Simulation summary

## Y- and W-codoped o-Hf0.5Zr0.5O2 (Pca2₁), Y at 12.5% and W at 6.25% of the cation sublattice, σ = 0, single SQS configuration, Hf13Zr13Y4W2O64
LDA results
remark: not checked against measurements
BH: 208 GPa
modulus of rigidity (Hill average): 102 GPa